First-principles data

Q: What does r2SCAN give for the recoil ejection of P from the surface of bare (110)-oriented InP surface (outward normal impulse on the phosphorus atom, bound to the surface via 3 indium neighbors and recessed 0.01 Å from the highest atom, 1.47 nm² simulation cell at 0 K) (remark: not checked against measurements)?
A: The unrelaxed removal energy of neutral P (all atoms fixed) is 5.42 eV.

Q: What does LDA give for Ca and Si co-doped wurtzite Al0.67Sc0.33N (2.08% and 2.08% of cation sites, respectively) (no applied stress, one quasirandom Al30Sc16SiCaN48 supercell, single-domain homogeneous reversal by way of the h-BN-type structure) (remark: the same calculation in r2SCAN+rVV10 missed its lab check; real films switch at far lower fields)?
A: The ideal coercive field from the steepest point of the switching energy profile, forward is 9.0 MV/cm and the homogeneous-switching coercive field from the path's steepest slope, backward is 8.7 MV/cm.